First-principles data

We ran transition-state theory on r²SCAN+rVV10 on the reaction O-H* + Hf(NMe2)4 → O-Hf(NMe2)3* + HNMe2 (Hf(NMe2)4 = tetrakis(dimethylamido)hafnium) at a full inhibitor layer of pyrrole (bound by pyrrole + OH* → C4H4N* + H2O; 3.3 per nm²), less one molecule per cell, on amorphous HfO2 with 6.7 OH/nm² (1.19 nm² cell, gas at 10 Pa) (remark: not checked against measurements; one patch of a glass that a learned potential made; the top may be a constrained point on the way into the layer; with estimated vibrations) and found that its log10 of the net rate per site in s⁻¹, ignoring competing reactions (150 °C) is 4.0, its log10 of the net rate per site in s⁻¹, ignoring competing reactions (250 °C) is 2.5 and its log10 of the net rate per site in s⁻¹, ignoring competing reactions (350 °C) is 1.1.
We ran HSE06-D3(BJ)//r²SCAN+rVV10 on (cyclopentadienyl)tris(dimethylamido)hafnium adsorbed on a full inhibitor layer of (dimethylamino)dimethyl(octyl)silane (bound by SiMe2(nOct)(NMe2) + H* → SiC10H23* + C2H7N; 2.8 per nm²), less one molecule per cell, on amorphous SiO2 with 4.1 OH/nm² (1.45 nm² cell) (remark: not checked against measurements; a better pose may have been missed; one patch of a glass that a learned potential made; the reference layer relaxed to a lower form; the slab has a lower form) and found that its molecular adsorption energy (negative if bound) is -0.89 eV.
We ran transition-state theory on optB88-vdW//r²SCAN+rVV10 on the reaction Ru(chd)(CO)2* + H2 → RuH(CO)2(chd·H)* (and then RuC8H10O2 leaves to the gas) on TiN(111), with a full layer of O in the places of the next N, and H on one O in three, carrying the product of Ru(chd)(CO)3 → Ru(chd)(CO)2* + CO (0.93 nm² cell, gas at 10 Pa) (remark: not checked against measurements; a higher saddle may lie on the way; an unconfirmed saddle; an upper limit; from a constrained structure, not a true saddle) and found that its log10 of the net rate per site in s⁻¹, ignoring competing reactions (150 °C) is -1.8, its log10 of the net rate per site in s⁻¹, ignoring competing reactions (250 °C) is -0.5, its log10 of the net rate per site in s⁻¹, ignoring competing reactions (350 °C) is 0.2 and its log10 of the net rate per site in s⁻¹, ignoring competing reactions (450 °C) is 0.8.